{"formula": "Ru3Pt", "sg": "Imm2", "case": "V_Ru× (next to 3 Pt and 9 Ru), 36-atom cell", "xc": "DFT-PBEsol", "electronic DOS in a window of about ±0.4 eV centered on the Fermi energy [states/eV per atom]": 1.082}
{"formula": "Ti2TaCo9", "sg": "P4/mmm", "case": "Al_Co (site 4 of 4), 11.1% Al", "xc": "SCAN", "electronic DOS in a window of about ±0.4 eV centered on the Fermi energy [states/eV per atom]": 0.757}
{"formula": "PdSe", "sg": "P4_2/m", "case": "Bi_Pd (site 2 of 3), 1 in 16", "xc": "DFT-PBEsol", "remark": "doubtful: the average over energy may be far from the value at the Fermi level itself, and can even change the other way", "electronic DOS in a window of about ±0.4 eV centered on the Fermi energy [states/eV per atom]": 0.267}
{"formula": "TaNbN2", "sg": "Pmm2", "xc": "DFT (r2SCAN)", "electronic DOS in a window of about ±0.4 eV centered on the Fermi energy [states/eV per atom]": 0.066}
{"formula": "Al3InGa2Te4S4", "sg": "Pm", "xc": "DFT (r2SCAN)", "electronic DOS in a window of about ±0.4 eV centered on the Fermi energy [states/eV per atom]": 0.128}
{"formula": "HfZr", "sg": "P-3m1", "xc": "DFT-PBE", "electronic DOS in a window of about ±0.4 eV centered on the Fermi energy [states/eV per atom]": 0.953}
{"formula": "Ge3C", "sg": "P-4m2", "case": "C_Ge× (next to 4 Ge), 32-atom cell", "xc": "DFT-PBE", "electronic DOS in a window of about ±0.4 eV centered on the Fermi energy [states/eV per atom]": 0.128}
{"formula": "RhCo3Ni4Al8", "sg": "P4/mmm", "case": "Cd_Al (site 1 of 4), 12.5% Cd", "xc": "DFT (LDA)", "electronic DOS in a window of about ±0.4 eV centered on the Fermi energy [states/eV per atom]": 0.505}
{"formula": "WMoN2", "sg": "P3m1", "case": "Ta substituting for Mo (site 1 of 2), 12.5% Ta", "xc": "DFT-PBE", "electronic DOS in a window of about ±0.4 eV centered on the Fermi energy [states/eV per atom]": 0.360}
{"formula": "TiSnSe4", "sg": "P-3m1", "case": "neutral Se vacancy (next to 3 Ti), 24-atom cell", "xc": "PBE+D3(BJ)", "electronic DOS in a window of about ±0.4 eV centered on the Fermi energy [states/eV per atom]": 0.390}
{"formula": "Ti3MoSi8", "sg": "C222", "case": "V_Si× (next to 5 Si and 5 Ti), 36-atom cell", "xc": "DFT-PBE", "electronic DOS in a window of about ±0.4 eV centered on the Fermi energy [states/eV per atom]": 0.391}
{"formula": "ZrV2", "sg": "I41/amd", "case": "Ti substituting for Zr, under -1.2% of biaxial strain in the (001) plane, 1 in 8", "xc": "DFT-PBEsol", "electronic DOS in a window of about ±0.4 eV centered on the Fermi energy [states/eV per atom]": 1.744}
{"formula": "Hf3SSe4Te", "sg": "P3m1", "case": "Br_Te, 1 in 4", "xc": "DFT (r2SCAN)", "remark": "doubtful", "electronic DOS in a window of about ±0.4 eV centered on the Fermi energy [states/eV per atom]": 0.145}
{"formula": "Hf2TiNbN4", "sg": "P2/m", "xc": "DFT (r2SCAN)", "electronic DOS in a window of about ±0.4 eV centered on the Fermi energy [states/eV per atom]": 0.364}
{"formula": "HfZrN2", "sg": "P-6m2", "case": "neutral Zr vacancy, 36-atom cell", "xc": "DFT-PBE", "electronic DOS in a window of about ±0.4 eV centered on the Fermi energy [states/eV per atom]": 0.265}
{"formula": "Pd6SiGe2", "sg": "P-6", "xc": "DFT-PBEsol", "electronic DOS in a window of about ±0.4 eV centered on the Fermi energy [states/eV per atom]": 0.227, "alloy formation enthalpy from the P-62m parent compounds Pd2Ge and Pd2Si [meV per atom]": 5.710}
{"formula": "SnSiGe2", "sg": "R3m", "xc": "PW91", "electronic DOS in a window of about ±0.4 eV centered on the Fermi energy [states/eV per atom]": 0.081}
{"formula": "β-TiCl3", "sg": "P6_3/mcm", "case": "Zr_Ti, 16.7% Zr", "xc": "DFT-PBEsol", "electronic DOS in a window of about ±0.4 eV centered on the Fermi energy [states/eV per atom]": 0.466}
{"formula": "Sn2Si4C3Ge3", "sg": "Pmm2", "xc": "DFT (LDA)", "electronic DOS in a window of about ±0.4 eV centered on the Fermi energy [states/eV per atom]": 0.063}
{"formula": "Be5Sc", "sg": "P6/mmm", "xc": "DFT (LDA)", "electronic DOS in a window of about ±0.4 eV centered on the Fermi energy [states/eV per atom]": 0.273}
{"formula": "W", "sg": "Im-3m", "xc": "DFT-PBE", "electronic DOS in a window of about ±0.4 eV centered on the Fermi energy [states/eV per atom]": 0.466}
{"formula": "YCoGa5", "sg": "P4/mmm", "xc": "revTPSS", "electronic DOS in a window of about ±0.4 eV centered on the Fermi energy [states/eV per atom]": 0.344}
{"formula": "TiNbN2", "sg": "I4_1/amd", "case": "S_N, 12.5% S", "xc": "DFT-PBEsol", "electronic DOS in a window of about ±0.4 eV centered on the Fermi energy [states/eV per atom]": 0.445}
{"formula": "hexagonal ReB2", "case": "W_Re, 1 in 8", "xc": "r2SCAN+SOC", "electronic DOS in a window of about ±0.4 eV centered on the Fermi energy [states/eV per atom]": 0.223}
{"formula": "HfZr4C2N3", "sg": "Cm", "case": "P_C (next to 2 Hf and 4 Zr), 1 in 6", "xc": "DFT-PBE", "electronic DOS in a window of about ±0.4 eV centered on the Fermi energy [states/eV per atom]": 0.268}
{"formula": "Y2Al2GeSi", "sg": "C2/m", "case": "As_Ge, 16.7% As", "xc": "DFT (LDA)", "electronic DOS in a window of about ±0.4 eV centered on the Fermi energy [states/eV per atom]": 0.295}
{"formula": "Sn2Si3C2Ge3", "sg": "Cm", "xc": "RPBE", "electronic DOS in a window of about ±0.4 eV centered on the Fermi energy [states/eV per atom]": 0.141}
{"formula": "VTaNbC3", "sg": "P3m1", "xc": "optB88-vdW", "electronic DOS in a window of about ±0.4 eV centered on the Fermi energy [states/eV per atom]": 0.448}
{"formula": "TiSnS3Te", "sg": "P3m1", "case": "V_Ti×, 24-atom cell", "xc": "PBE+D3(BJ)", "electronic DOS in a window of about ±0.4 eV centered on the Fermi energy [states/eV per atom]": 0.186}
{"formula": "L12 Ag3Au", "sg": "Pm-3m", "xc": "r2SCAN+rVV10", "electronic DOS in a window of about ±0.4 eV centered on the Fermi energy [states/eV per atom]": 0.259, "Hill shear modulus [GPa]": 33.53, "E_VRH [GPa]": 92.42, "mixing energy relative to Ag and Au in the Fm-3m structure [meV per atom]": -57.07}
{"formula": "Al3Sn", "sg": "I4/mmm", "case": "V_Al× (site 2 of 2), 32-atom cell", "xc": "DFT (r2SCAN)", "remark": "doubtful", "electronic DOS in a window of about ±0.4 eV centered on the Fermi energy [states/eV per atom]": 0.456}
{"formula": "AgAl", "sg": "R-3m", "xc": "DFT (LDA)", "remark": "doubtful", "electronic DOS in a window of about ±0.4 eV centered on the Fermi energy [states/eV per atom]": 0.347}